First-principles data

MnScCl₅ in C2/c by r2SCAN+U+rVV10 → average partial charge on manganese by Bader partitioning 1.44 e, average partial charge on scandium by Bader partitioning 2.03 e, average partial charge on chlorine by Bader partitioning -0.69 e
TiNbPt₁₄ in P4/mmm by r²SCAN → average volume per atom 15.3 Å^3/atom
Tl2NiCl5 in P4/mmm by r2SCAN+U+rVV10 → absolute local spin moment on Ni including SOC 1.09 μB
Ra₃Mg₂As₄ in C2/m by r2SCAN+rVV10 → As–As nearest-neighbor distance 2.51 Å, shortest Mg–As distance 2.66 Å, shortest Ra–As distance 3.35 Å
YRhTeO6 in P-31c by r²SCAN → ΔE(VB1–VB2) 0.00 eV
Sc₄HfRu₅ in P4/mmm by r²SCAN → λ at the reflectance dip 690 nm, reflectance at the dip 35 %
LaRh₂SbP in P4/nmm by r²SCAN → average volume per atom 19.4 Å^3/atom
CaP₄O₁₁ in Cmce by r²SCAN → P 3p orbital occupancy per atom 1.2, occupied P 3p band center relative to the valence band maximum -5.82 eV, O 2p orbital occupancy per atom 5.0, occupied O 2p band center relative to the valence band maximum -2.88 eV
SrRh₂Ga₂ in I4/mmm by r²SCAN → plasma energy 2.53 eV, root-mean-square Fermi velocity 4.33 ×10⁵ m/s, ρλ 37.3 ×10⁻¹⁶ Ω m², ħω_p,min 2.50 eV, maximum plasma frequency 2.58 eV, resistivity–mean free path product along the best axis 33.0 ×10⁻¹⁶ Ω m²
Tl2TcI4Br2 in C2/m by r2SCAN+rVV10 → EFG V_zz (Tl) -5.11 ×10²¹ V/m², asymmetry parameter of the electric field gradient at Tl 0.54, EFG V_zz (Tc) -2.35 ×10²¹ V/m², asymmetry parameter of the electric field gradient at Tc 0.13, magnitude of the Tc quadrupole coupling constant 7.32 MHz, highest-frequency Tc NQR line 1.22 MHz
Y4AuTe2S in P2/m by r2SCAN+rVV10 → calculated E_g (with SOC) 0.00 eV
SrMn₂AsP in I4mm by r²SCAN → EFG V_zz (Sr) -0.93 ×10²¹ V/m², asymmetry parameter of the electric field gradient at Sr 0.00, magnitude of the Sr quadrupole coupling constant 6.88 MHz, highest-frequency Sr NQR line 1.15 MHz, EFG V_zz (Mn) 2.74 ×10²¹ V/m², asymmetry parameter of the electric field gradient at Mn 0.58